transition-state theory on optB88-vdW//r²SCAN+rVV10 predicts that the reaction W(CO)6 → W(CO)5* + CO* at a full inhibitor layer of butanethiol (bound by BuSH → C4H9S* + ½ H2; 6.1 per nm²), less one molecule per cell, on bare W(110) (1.48 nm² cell, gas at 10 Pa) (remark: not checked against measurements; a structure isn't fully relaxed; an upper limit; from a constrained structure, not a true saddle; the reference layer relaxed to a lower form; the top may be a constrained point on the way into the layer; the true top may be higher; with estimated vibrations) has a log10[k(250 °C)/s⁻¹] for the adsorbed precursor state reacting of -16.5.

transition-state theory on ωB97M-V//r²SCAN+rVV10 gives the reaction RuCpEt(CO)2 → Ru(C5H5)Et(CO)* + CO (RuCpEt(CO)2 = dicarbonyl(cyclopentadienyl)(ethyl)ruthenium) at a full inhibitor layer of bis(dimethylamino)dimethylsilane (bound by SiMe2(NMe2)2 + H* → SiC4H12N* + C2H7N; 2.1 per nm²) on amorphous SiO2 with 4.1 OH per nm² (1.45 nm² cell, gas at 10 Pa) (remark: not checked against measurements; from a constrained structure, not a true saddle; one patch of a glass that a learned potential made; the slab has a lower form; with estimated vibrations) a log10[k(250 °C)/s⁻¹] for the adsorbed precursor state reacting of -9.7.

transition-state theory on optB88-vdW//r²SCAN+rVV10 predicts that the reaction [C4H7O2]* + Hf(NMe2)4 → NMe2* + [C4H7O2]Hf(NMe2)3* (Hf(NMe2)4 = tetrakis(dimethylamido)hafnium) at a full inhibitor layer of butanoic acid (bound by nPrCOOH → C4H7O2* + ½ H2; 6.1 per nm²), less one molecule per cell, on bare Cu(111) (1.48 nm² cell, gas at 10 Pa) (remark: not checked against measurements; with estimated vibrations) has a log10[k(250 °C)/s⁻¹] for the adsorbed precursor state reacting of -14.8.

transition-state theory on optB88-vdW//r²SCAN+rVV10 predicts that the reaction [C4H7O2]* + Ru(tmm)(CO)3 → [C4H7O2]Ru(tmm)(CO)2* + CO (Ru(tmm)(CO)3 = tricarbonyl(trimethylenemethane)ruthenium) at a full inhibitor layer of butanoic acid (bound by nPrCOOH → C4H7O2* + ½ H2; 6.3 per nm²), less one molecule per cell, on bare Ru(0001) (1.57 nm² cell, gas at 10 Pa) (remark: not checked against measurements; from a constrained structure, not a true saddle; with estimated vibrations) has a log10[k(250 °C)/s⁻¹] for the adsorbed precursor state reacting of -37.0.

transition-state theory on rev-vdW-DF2//r²SCAN+rVV10 gives the reaction Ru(chd)(CO)2* + H2 → Ru(chd)(CO)(H2)* + CO on product state of Ru(chd)(CO)₃ → Ru(chd)(CO)₂* + CO on amorphous HfO₂ with 6.7 OH per nm² (1.19 nm² surface unit cell, gas-phase pressure of 10 Pa) (remark: not checked against measurements; one patch of a glass that a learned potential made; with estimated vibrations) a log10[k(250 °C)/s⁻¹] for the adsorbed precursor state reacting of -2.4.

transition-state theory on optB88-vdW//r²SCAN+rVV10 predicts that the reaction [C6H6N]* + ZrCp(NMe2)3 → NMe2* + [C6H6N]Zr(C5H5)(NMe2)2* (ZrCp(NMe2)3 = (cyclopentadienyl)tris(dimethylamido)zirconium) at a full inhibitor layer of aniline (bound by aniline → C6H6N* + ½ H2; 4.5 per nm²), less one molecule per cell, on clean TiN(100) (1.78 nm² surface unit cell, gas-phase pressure of 10 Pa) (remark: not checked against measurements; with estimated vibrations) has a log10[k(250 °C)/s⁻¹] for the adsorbed precursor state reacting of -13.9.